Compound & Case & Theory & Remark & Initial-state Ga 1s core-level binding energy shift relative to the Ga average in the defect-free film [eV] & Initial-state Ga 1s core-level shift (CLS) from the same atom's binding energy in the pristine structure [eV] \\
\hline
amorphous form of InGaZnO4 & Ga atom (bonded to 5 O; 3.93 Å from the defect) at interstitial H (charge -1; as a hydroxyl; nearest metals In at 2.5 Å, Ga at 2.6 Å, Ga at 2.7 Å, In at 2.8 Å and Ga at 2.9 Å) & r2SCAN & not checked against measurements; a learned potential made the glass; metals trap two of the electrons, and in HSE06 such forms are almost never as stable as charge +1; without the cell's charged background, about 0.2 eV higher per unit of positive charge; with the core hole its sign may differ & -0.15 & 0.10 \\
amorphous form of Ga2O3 & Ga atom (bonded to 5 O; to 4 O without the defect; 3.97 Å from the defect) at an O vacancy (charge 0; the missing O was bonded to 3 Ga; nearest metals Ga at 1.4 Å, Ga at 1.5 Å, Ga at 2.3 Å, Ga at 3.2 Å and Ga at 3.6 Å) & r2SCAN & not checked against measurements; a learned potential made the glass; with the core hole its sign may differ & -0.67 & -0.29 \\
amorphous InGaZnO_x (In/Ga/Zn molar ratio 1/2/1) & Ga atom (bonded to 4 O; 3.39 Å from the defect) at interstitial H (charge -1; as H on metal; nearest metals Ga at 1.7 Å, Zn at 1.7 Å, Ga at 2.5 Å, Zn at 2.7 Å and Ga at 3.0 Å) & r2SCAN & not checked against measurements; a learned potential made the glass; usually not the lowest form at this charge; includes a lasting rearrangement of the glass; without the cell's charged background, about 0.2 eV higher per unit of positive charge; with the core hole its sign may differ & 0.14 & 0.28 \\
amorphous In-Ga oxide (In:Ga = 1:5) & Ga atom (bonded to 4 O; to 5 O without the defect; 3.82 Å from the defect) at interstitial H (charge +1; as a hydroxyl; nearest metals Ga at 2.3 Å, Ga at 2.4 Å, Ga at 2.5 Å, Ga at 2.8 Å and Ga at 3.4 Å) & r2SCAN & not checked against measurements; a learned potential made the glass; includes a lasting rearrangement of the glass; without the cell's charged background, about 0.2 eV higher per unit of positive charge; with the core hole its sign may differ & -0.32 & 0.05 \\